First-principles data

formula & space group & system & method & remark & result \\
\hline
PrCdPO & R-3m & - & r2SCAN+rVV10 & - & energy of formation -1.91 eV/atom \\
perovskite calcium hafnium sulfide & - & - & r2SCAN meta-GGA & - & electrons' distance to the next band at their edge 0.08 eV; holes' least distance to the next band, among the states near their edge 0.05 eV; hole mass in the lightest direction 0.26 mₑ; hole mass in the heaviest direction 1.24 mₑ; distance from the holes' edge to the other spin's 0.00 eV; holes' distance to the next band at their edge 0.12 eV \\
BaPdIn$_{2}$ & Cmcm & - & r2SCAN+rVV10 & - & shear modulus 23 GPa; Young's modulus 58 GPa \\
(211)-oriented BaLi$_2$GeTe$_4$ surface & I$\bar{4}$2m & - & r2SCAN meta-GGA & - & surface energy 0.36 J/m2 \\
Zn$_{2}$VN$_{3}$ & Cmc2$_{1}$ & - & HSE06 hybrid DFT & - & least vertical distance from the electrons' band to the next, near its edge, in HSE06, up to 5 eV 0.57 eV; mean mass of the heavier carrier in HSE06 1.17 mₑ \\
TlBiP$_{2}$Se$_{6}$(100) surface & P2$_{1}$/c & - & r2SCAN+rVV10 & - & surface energy 0.29 J/m2 \\
Ca$_{4}$CrN$_{4}$ & Pnma & - & r2SCAN meta-GGA & - & net moment 0.00 μB/atom \\
Ho(SH)S & P2$_{1}$/m & - & HSE06 hybrid DFT & 4f levels left out & computed least direct gap 3.01 eV; computed band gap with spin-orbit coupling 2.97 eV \\
Pd$_{3}$Te$_{8}$(01-12) surface & R-3 & - & r2SCAN meta-GGA & - & surface energy 0.32 J/m2 \\
LiY2AlO & P4/mmm & (101) surface & r2SCAN meta-GGA & - & surface energy 1.37 J/m2 \\
SrNi2Ge2 & I4/mmm & (103) surface, no spin & r2SCAN meta-GGA & - & work function 3.52 eV \\
Ca2CdSeS2 & Cmcm & - & a fit to the RPA's screening (on r2SCAN's bands) & - & inverse range of the screening 1.20 Å⁻¹ \\
manganese gallium sulfide & I-4 & temperature: 300, grain: 50, mass of: S, mass: 128.0 & Boltzmann equation in the hybrid HSE06, with S's mass set to 128 & - & mean width of the phonons, as a share of their frequency, at 300 K by the Boltzmann equation in HSE06, with one element's mass changed 0.82 %; share of the lattice thermal conductivity that is tunnelling between modes at 300 K by the Boltzmann equation in HSE06, with one element's mass changed 0.61 %; share of the heat-carrying phonons' scattering that is by four-phonon collisions at 300 K by the Boltzmann equation in HSE06, with one element's mass changed 8.8 %; free path beyond which half of the heat is carried at 300 K by the Boltzmann equation in HSE06, with one element's mass changed 105.4 nm \\
gamma-trizinc diphosphate & - & - & HSE06 hybrid DFT & - & computed band gap 5.67 eV \\
Ga3SiCN3 & Pm & - & r2SCAN meta-GGA & - & lattice thermal conductivity in its best direction at 300 K by the Boltzmann equation in r2SCAN 152.75 W/(m K); rise in the lattice thermal conductivity in r2SCAN at 300 K with one isotope of each element 7.2 % \\
bismuth disulfide(311) surface & C2/m & - & r2SCAN+D4 & - & surface energy 0.45 J/m2 \\